First-principles data

beta-trisilicon tetranitride(0001) surface, 5.8 Å thick film
functional: HSE06@PBE
electron affinity (EA): 3.35 eV
lab value: Si3N4 (amorphous): electron affinity = 2.1 eV

monoclinic zirconium oxide(001) surface, 7.8 Å thick film
functional: HSE06@PBE
electron affinity (EA): 2.57 eV
lab value: ZrO2 (phase not stated): electron affinity = 2.07 eV

monoclinic SnCdNa2Se4(010) surface [No. 12], 9.9 Å thick film
functional: PBE0@PBE
electron affinity (EA): 3.89 eV

InTe, sheet
functional: PBE+D3(BJ)
electron affinity (EA): 3.77 eV

rock-salt lead sulphide(001) surface, 8.8 Å thick film
functional: LDA
electron affinity (EA): 3.79 eV
lab value: PbS (Fm-3m): electron affinity = 4.6 eV (300 K)

orthorhombic In2Sc2YN5(010) surface [No. 44], 9.2 Å thick film
functional: PW91
electron affinity (EA): 2.94 eV

SbAsO4, fluorine substitutional on oxygen (F_O) (site 3 of 3) in a sheet, on 1 of 16 sublattice sites
functional: GGA-PBEsol
electron affinity (EA): 5.18 eV

trigonal In2SeS [No. 156], nanosheet, 1 monolayer
functional: HSE06@PBE
remark: doubtful
electron affinity (EA): 4.28 eV

tetragonal scandium orthoniobate(001) surface [No. 88], 5.3 Å thick film
functional: GGA-PBE
electron affinity (EA): 3.38 eV

PbCdTe2 [R-3m], (11-20) surface, 6.7 Å film
functional: GGA-PBE
electron affinity (EA): 4.52 eV

stishovite (SiO2) [P42/mnm], (100) surface, 8.4 Å film
functional: vdW-DF-cx
electron affinity (EA): 4.03 eV
lab value: SiO2 (amorphous): electron affinity = 0.9 eV (298 K)

tetragonal Mg3H2Cl4(100) surface [No. 139], 14.6 Å thick film
functional: GGA-PBEsol
electron affinity (EA): 3.39 eV

rhombohedral AlGaO3(0001) surface [No. 148], 13.3 Å thick film
functional: GGA-PBE
electron affinity (EA): 2.80 eV

hexagonal Mg2PCl(11-20) surface [No. 187], 13.4 Å thick film
functional: GGA-PBEsol
electron affinity (EA): 3.54 eV

MgZn2O3 [Imm2], (010) surface, 4.9 Å film
functional: r²SCAN
electron affinity (EA): 3.67 eV

InGaSb2 [P3m1], (11-20) surface, 4.5 Å film
functional: GGA-PBE
electron affinity (EA): 3.51 eV